{"compound": "SnCuS₃", "space_group": "R-3", "system": "-2.25% uniaxial strain along [0001]", "method": "r2SCAN+D3(BJ)", "volume [Å³/atom]": 20.4}
{"compound": "Zn₄STe₃", "space_group": "Amm2", "method": "HSE06", "volume [Å³/atom]": 26.6}
{"compound": "GaPtGe", "space_group": "F-43m", "method": "PBEsol", "volume [Å³/atom]": 17.6}
{"compound": "Mg₂SSe", "space_group": "P-4m2", "system": "-2.4% uniaxial strain along [001]", "method": "LDA", "volume [Å³/atom]": 23.5}
{"compound": "AlZnPdRh", "space_group": "P4mm", "system": "at 3 GPa", "method": "HSE06", "volume [Å³/atom]": 13.4}
{"compound": "InSc₂N₃", "space_group": "I4/mmm", "system": "+0.75% biaxial strain in the (001) plane", "method": "PBEsol", "volume [Å³/atom]": 11.7}
{"compound": "D03 AlCu₃", "method": "r2SCAN", "volume [Å³/atom]": 12.1}
{"compound": "SrCa2O3", "space_group": "P-3m1", "system": "at 12 GPa", "method": "rigid-ion Morse (force field)", "volume [Å³/atom]": 13.4}
{"compound": "AgPt₂B", "space_group": "Cmmm", "method": "HSE12s", "volume [Å³/atom]": 14.6}
{"compound": "Co₄Fe₃Ge", "space_group": "P4/mmm", "system": "at 8 GPa", "method": "HSE06", "volume [Å³/atom]": 11.3}
{"compound": "SiSn", "space_group": "R-3m", "method": "PET-MAD-S 1.6 (machine-learned potential)", "volume [Å³/atom]": 27.0}
{"compound": "Sn3Si7", "space_group": "I-4m2", "method": "HSE06", "volume [Å³/atom]": 23.9}